{"compound": "isolated F⁰–Rb⁰ atom pair", "system": "lowest electronic state found, relative to the separated-atom limit", "method": "scalar-relativistic Hartree-Fock", "remark": "not checked against measurements", "interatomic potential energy U(r) at r = 0.15 Å [eV]": 11008.0, "interatomic potential energy U(r) at r = 0.2 Å [eV]": 6436.2, "interatomic potential energy U(r) at r = 0.25 Å [eV]": 4108.5, "interatomic potential energy U(r) at r = 0.3 Å [eV]": 2705.7, "interatomic potential energy U(r) at r = 0.35 Å [eV]": 1843.4, "interatomic potential energy U(r) at r = 0.4 Å [eV]": 1297.7}
{"compound": "isolated B⁰–In⁰ atom pair", "system": "lowest electronic state found, relative to the separated-atom limit", "method": "scalar-relativistic LDA", "remark": "not checked against measurements", "interatomic potential energy U(r) at r = 0.125 Å [eV]": 11131.7, "interatomic potential energy U(r) at r = 0.15 Å [eV]": 8106.6, "interatomic potential energy U(r) at r = 0.2 Å [eV]": 4787.0, "interatomic potential energy U(r) at r = 0.25 Å [eV]": 3018.8, "interatomic potential energy U(r) at r = 0.3 Å [eV]": 1982.6, "interatomic potential energy U(r) at r = 0.35 Å [eV]": 1356.4}
{"compound": "isolated Zn⁰–As⁰ atom pair", "system": "lowest electronic state found, relative to the separated-atom limit", "method": "scalar-relativistic PBE0", "remark": "not checked against measurements", "interatomic potential energy U(r) at r = 1.2 Å [eV]": 40.43, "interatomic potential energy U(r) at r = 1.3 Å [eV]": 25.89, "interatomic potential energy U(r) at r = 1.4 Å [eV]": 16.58, "interatomic potential energy U(r) at r = 1.5 Å [eV]": 10.52, "interatomic potential energy U(r) at r = 1.6 Å [eV]": 6.535, "interatomic potential energy U(r) at r = 1.8 Å [eV]": 2.246}
{"compound": "isolated S⁰–Nb⁰ atom pair", "system": "lowest electronic state found, relative to the separated-atom limit", "method": "scalar-relativistic LDA", "remark": "not checked against measurements", "interatomic potential energy U(r) at r = 1.1 Å [eV]": 68.09, "interatomic potential energy U(r) at r = 1.2 Å [eV]": 42.39, "interatomic potential energy U(r) at r = 1.3 Å [eV]": 25.26, "interatomic potential energy U(r) at r = 1.4 Å [eV]": 13.75, "interatomic potential energy U(r) at r = 1.5 Å [eV]": 5.971, "interatomic potential energy U(r) at r = 1.6 Å [eV]": 0.786}
{"compound": "isolated He⁰–Ge⁰ atom pair", "system": "lowest electronic state found, relative to the separated-atom limit", "method": "scalar-relativistic CCSD(T)", "remark": "not checked against measurements", "interatomic potential energy U(r) at r = 0.7 Å [eV]": 54.57, "interatomic potential energy U(r) at r = 0.8 Å [eV]": 33.16, "interatomic potential energy U(r) at r = 0.9 Å [eV]": 20.38, "interatomic potential energy U(r) at r = 1 Å [eV]": 12.72, "interatomic potential energy U(r) at r = 1.1 Å [eV]": 8.093, "interatomic potential energy U(r) at r = 1.2 Å [eV]": 5.262}
{"compound": "isolated C⁰–Ar⁰ atom pair", "system": "lowest electronic state found, relative to the separated-atom limit", "method": "scalar-relativistic CCSD(T)", "remark": "not checked against measurements", "interatomic potential energy U(r) at r = 0.35 Å [eV]": 767.5, "interatomic potential energy U(r) at r = 0.4 Å [eV]": 551.2, "interatomic potential energy U(r) at r = 0.45 Å [eV]": 410.3, "interatomic potential energy U(r) at r = 0.5 Å [eV]": 315.6, "interatomic potential energy U(r) at r = 0.6 Å [eV]": 199.4, "interatomic potential energy U(r) at r = 0.7 Å [eV]": 124.0}
{"compound": "an isolated pair of neutral Ne and Cd atoms", "system": "lowest electronic state found, relative to the separate atoms", "method": "scalar-relativistic Hartree-Fock", "remark": "not checked against measurements", "interatomic potential energy U(r) at r = 0.5 Å [eV]": 956.5, "interatomic potential energy U(r) at r = 0.6 Å [eV]": 539.3, "interatomic potential energy U(r) at r = 0.7 Å [eV]": 322.5, "interatomic potential energy U(r) at r = 0.8 Å [eV]": 201.5, "interatomic potential energy U(r) at r = 0.9 Å [eV]": 131.0, "interatomic potential energy U(r) at r = 1 Å [eV]": 87.23}
{"compound": "isolated P⁰–Fe⁰ atom pair", "system": "lowest electronic state found, relative to the separated-atom limit", "method": "scalar-relativistic MP2", "remark": "not checked against measurements", "interatomic potential energy U(r) at r = 0.5 Å [eV]": 783.5, "interatomic potential energy U(r) at r = 0.6 Å [eV]": 454.1, "interatomic potential energy U(r) at r = 0.7 Å [eV]": 270.9, "interatomic potential energy U(r) at r = 0.8 Å [eV]": 156.8, "interatomic potential energy U(r) at r = 0.9 Å [eV]": 90.67, "interatomic potential energy U(r) at r = 1 Å [eV]": 52.05}
{"compound": "an isolated pair of neutral Ne and La atoms", "system": "lowest electronic state found, relative to the separate atoms", "method": "scalar-relativistic Hartree-Fock", "remark": "not checked against measurements", "interatomic potential energy U(r) at r = 1.8 Å [eV]": 5.189, "interatomic potential energy U(r) at r = 2 Å [eV]": 2.613, "interatomic potential energy U(r) at r = 2.2 Å [eV]": 1.340, "interatomic potential energy U(r) at r = 2.4 Å [eV]": 0.709, "interatomic potential energy U(r) at r = 2.6 Å [eV]": 0.412, "interatomic potential energy U(r) at r = 2.8 Å [eV]": 0.263}
{"compound": "isolated Be⁰–Au⁰ atom pair", "system": "lowest electronic state found, relative to the separated-atom limit", "method": "scalar-relativistic r2SCAN", "remark": "not checked against measurements", "interatomic potential energy U(r) at r = 0.15 Å [eV]": 9145.3, "interatomic potential energy U(r) at r = 0.2 Å [eV]": 5057.3, "interatomic potential energy U(r) at r = 0.25 Å [eV]": 3108.7, "interatomic potential energy U(r) at r = 0.3 Å [eV]": 2047.6, "interatomic potential energy U(r) at r = 0.35 Å [eV]": 1398.2, "interatomic potential energy U(r) at r = 0.4 Å [eV]": 978.3}
{"compound": "isolated Cu⁰–Ga⁰ atom pair", "system": "lowest electronic state found, relative to the separated-atom limit", "method": "scalar-relativistic r2SCAN", "remark": "not checked against measurements", "interatomic potential energy U(r) at r = 1.2 Å [eV]": 35.08, "interatomic potential energy U(r) at r = 1.3 Å [eV]": 21.17, "interatomic potential energy U(r) at r = 1.4 Å [eV]": 12.59, "interatomic potential energy U(r) at r = 1.5 Å [eV]": 6.966, "interatomic potential energy U(r) at r = 1.6 Å [eV]": 3.367, "interatomic potential energy U(r) at r = 1.8 Å [eV]": -0.422}
{"compound": "isolated Na⁰–Rb⁰ atom pair", "system": "lowest electronic state found, relative to the separated-atom limit", "method": "scalar-relativistic ωB97M-V", "remark": "not checked against measurements", "interatomic potential energy U(r) at r = 0.2 Å [eV]": 7811.3, "interatomic potential energy U(r) at r = 0.25 Å [eV]": 4909.2, "interatomic potential energy U(r) at r = 0.3 Å [eV]": 3215.9, "interatomic potential energy U(r) at r = 0.35 Å [eV]": 2190.7, "interatomic potential energy U(r) at r = 0.4 Å [eV]": 1551.4, "interatomic potential energy U(r) at r = 0.45 Å [eV]": 1138.7}